reaction IrCp(CO)2* + O* → Ir(cyclo[CCHCHCHCH])(CO)2* + OH* on Ir(100)
functional: RPBE//rev-vdW-DF2
remark: this method puts whole depositions too far uphill; an adsorbate's ring lies on the surface, and has nearly left its metal
reaction energy with each species adsorbed separately: -0.63 eV

elementary step RhCl(CO)* + * → RhCl* + CO* on Rh(100)
functional: optB88-vdW//rev-vdW-DF2
remark: this method puts whole depositions too far uphill
reaction energy with each species adsorbed separately: 0.09 eV